DFT results

At the r²SCAN level, AuCs$_{2}$P (Cmcm) shows an elastic-constant Debye temperature T$_{D}$ of 102.2 K.
According to SevenNet-l3i5 (machine-learned potential), NiCoPdIrSi$_{2}$ (Pmm2) has an elastic-constant Debye temperature T$_{D}$ of 345.1 K.